Simulation summary

1. Zn2Ba3P4 in C2/m: PBEsol bulk modulus B_0 52 GPa
2. CoFe2 in P-6m2, (11-20) facet, 3.6 Å film: PBEsol average nearest-neighbor distance 2.339 angstrom, slab thickness d between the centres of the outermost atoms 2.738 angstrom, min. internuclear distance 2.309 angstrom
3. Rb in I4/mmm, (001) surface, 16.0 Å film: HISS WF 2.08 eV; vs experiment: Rb (Im-3m): work function 2.13 eV (mean of literature values)
4. Cu7Si in Fm-3m, Ge substituting for Si, 1 in 4: r2SCAN ΔE_sub 0.38 eV
5. NiCoRhIr in R3m, (11-20) facet, 7.9 Å film: LDA (remark: doubtful: it includes the strain energy of another functional's geometry) surface energy per unit area 3.29 J/m^2
6. Pt3Zr2Se10 in P-3m1, Sb_Se (site 4 of 5), 1 in 30: PET-OMat-S (machine-learned potential) (remark: doubtful: it includes the strain energy of another functional's geometry) ΔE_sub 2.31 eV
7. CsH2I in Pmmn, Cl substituting for I, 1 in 8: r2SCAN ΔE_sub -0.60 eV
8. TaWSi4 in C2/m, neutral Si vacancy (next to 5 Si, 2 Ta and 3 W), 36-atom cell: HISS average DOS within approximately ±0.4 eV of the Fermi level 0.243 states/eV per atom